DFT results

Within MACE-MPA-0 (machine-learned potential), a neutral Zn self-interstitial in SSe₂Te₃Zn₆ in No. 8 (24-atom supercell, elemental reference states) is found to have a formation energy of 1.8 eV. Within PBEsol, the (100) surface plane of OSU in No. 129 (7.5 Å thick film) is found to have a surface energy of 1.0 J/m2. AlBaGeHg₂ in No. 5 was studied in r2SCAN, where its lattice constant a equals 6.570 Å, its lattice constant b equals 11.83 Å, its lattice constant c equals 4.579 Å, its density equals 8.316 g/cm³, its mean distance to the nearest neighbour equals 2.914 Å and its mean distance from Hg to its 4 nearest neighbours equals 2.819 Å. Within PBEsol+DMFT, WVS2Se2 in P1 is found to have a largest lasting moment of a d shell in the paramagnet of 0.360 μB and a largest instantaneous moment of a d shell of 1.837 μB.